Crystal	Symmetry	Case	Method	Remark	Surface energy σ [J/m2]
(10-1)-oriented Bi2S6O21 surface	P-1, #2	O termination above O (out of S2O2), O, O, S2O (out of S2O2) and 2 O	r2SCAN meta-GGA	-	0.27
(110)-oriented Be13Sr surface	Fm-3c, #226	Be termination above 2 Be	r2SCAN meta-GGA	-	2.09
(110)-oriented SnMn2S4 surface	Cmmm, #65	half a layer of Mn termination above 2 S	r2SCAN meta-GGA	-	0.54
(11-1)-oriented SnCrO4 surface	P21/c, #14	O termination above O and Cr2Sn2O4	r2SCAN meta-GGA	-	0.95
Ca2SiF8	C2/m	(001) surface, ending in Ca over 3 F	r2SCAN meta-GGA	-	0.61
(110)-oriented Cr2GeS4 surface	Fd-3m, #227	half a layer of Cr termination above S	r2SCAN meta-GGA	-	0.60
(011)-oriented Pd4BaB surface	Pnma, #62	BaPd termination above PdB	r2SCAN meta-GGA	-	1.04
(100)-oriented EuLi2GeS4 surface	I-42m, #121	2 S termination above Li2EuGe	r2SCAN meta-GGA	-	0.50
(11-20)-oriented BaB3F12 surface	P63/m, #176	F termination above 2 F, half a layer of B, F, 2 F, BF2 and BF	r2SCAN meta-GGA	The work function lies outside the usual range, so it may be wrong	0.08
Sc2RuAg3	P4/mmm	(001) surface, ending in half a plane of Ag over Ag and Sc	r2SCAN meta-GGA	-	1.09
(100)-oriented Al2Zr3O surface	P4132, #213	Zr termination above Al	r2SCAN meta-GGA	-	1.95
(31-1)-oriented MoSrBa2O6 surface	C2/m, #12	O termination above O and O	r2SCAN meta-GGA	-	0.77
Rh2Sn	Pnma	(001) surface, ending in Rh over Sn	r2SCAN meta-GGA	-	1.64
(111)-oriented Sr2SiO4 surface	Fddd, #70	Sr termination above O	r2SCAN meta-GGA	-	0.76
(10-11)-oriented CaSr8Ba4 surface	R-3m, #166	Sr termination above Ba, Sr, Sr, Ba, Sr and Ca	r2SCAN meta-GGA	-	0.45
(11-23)-oriented Ti2S3 surface	R-3, #148	half a layer of Ti termination above 3 S	r2SCAN meta-GGA	-	0.56
(101)-oriented GaNi2Tm6 surface	Immm, #71	half a layer of Ga termination above TmNi	r2SCAN meta-GGA	-	1.25
(101)-oriented Pt2Pd2Co surface	I4/mmm, #139	half a layer of Co termination above Pd	r2SCAN meta-GGA	-	1.92
(10-1)-oriented L-Ta3LiO8 surface	-	O termination above 2 O and O	r2SCAN meta-GGA	-	1.25
(110)-oriented Zn2OSe surface	I-42d, #122	Zn termination above OSe	r2SCAN meta-GGA	-	0.58
(101)-oriented NiHfGe surface	Pnma, #62	Ge termination above Hf	r2SCAN meta-GGA	-	2.04
(001)-oriented WBa4N4Cl2 surface	P21/m, #11	Ba termination above Cl	r²SCAN+rVV10	-	0.30
(110)-oriented NbTiBa2O6 surface	Fm-3m, #225	half a layer of O termination above Ba2TiNbO2	r2SCAN meta-GGA	-	1.45
(20-1)-oriented PdLa4O7 surface	C2/m, #12	O termination above La	r2SCAN meta-GGA	-	0.74